Calculated properties

a free-standing (010) film of 6 cation layers cut from polar orthorhombic (Pca21) Hf0.5Zr0.5O2 (polar axis c, Hf and Zr in alternate planes, with 1 H2O taken up on each face per 27 Å² cell) was studied in r²SCAN on r²SCAN+rVV10 geometries (remark: not checked against measurements), where its E − E$_{ref}$ (ref.: bulk monoclinic P21/c with isolated H$_2$O at 0 K) equals 280.4 meV per cation and its parent-crystal ΔE vs. bulk monoclinic (P21/c) equals 54.6 meV per cation.